With PET-OMat-S (machine-learned potential), we obtain for SnSiO3 (space group R-3) a G_VRH of 32.25 GPa, an E_VRH of 77.77 GPa, an elastic stiffness c11 of 232.8 GPa, an elastic stiffness c12 of 63.10 GPa, an elastic stiffness c13 of 4.60 GPa and an elastic stiffness c33 of 19.49 GPa.
Calculations on MgCdGe2P4 (space group I-4) with PET-OMat-S (machine-learned potential) yield a G_VRH of 34.34 GPa, an E_VRH of 87.25 GPa, an elastic stiffness c11 of 99.19 GPa, an elastic stiffness c12 of 46.92 GPa, an elastic stiffness c13 of 48.66 GPa and an elastic stiffness c33 of 84.69 GPa.